DFT results

## a free-standing (010) film of 3 cation layers cut from polar orthorhombic (Pca21) ZrO2, polar axis c, bare
HSE06 on r2SCAN+rVV10 geometries results
remark: not checked against measurements
ΔE_bulk of the parent phase relative to the m-phase (P21/c): 62.7 meV per cation

## unsupported 4-cation-layer (101) slab cleaved from ferroelectric o-Hf0.5Zr0.5O2 (Pca21), c as the polar axis, Hf and Zr alternating plane by plane, 1 by 2 supercell of area 74 Å² with 1 O²⁻ shifted to its positive face from its negative face
one-shot HSE06 on r2SCAN+rVV10 orbitals and geometries results
remark: not checked against measurements
ΔE_bulk of the parent phase relative to the m-phase (P21/c): 66.1 meV per cation

## unsupported 5-cation-layer (111) slab cleaved from ferroelectric o-HfO2 (Pca21), polarization along c, H2O adsorbed on both sides, 3 per side per 45 Å² surface cell
one-shot HSE06 on r2SCAN+rVV10 orbitals and geometries results
remark: not checked against measurements
ΔE_bulk of the parent phase relative to the m-phase (P21/c): 71.9 meV per cation